{"formula": "bixbyite In₂O₃", "sg": "#206", "case": "Ga(In)–Oᵢ, charge +1, spin 1/2, on the In site with 6 O at a mean 2.19 Å, about C1 symmetry, nucleus: In with 5 O at 2.07 to 2.20 Å, 2.96 Å from the atom with the most spin", "xc": "HSE06", "remark": "the isotropic part lacks core polarization", "principal ¹¹⁵In hyperfine value (smallest in size) [MHz]": -3.98, "principal ¹¹⁵In hyperfine value (middle in size) [MHz]": -11.5, "principal ¹¹⁵In hyperfine value (largest in size) [MHz]": -12.3}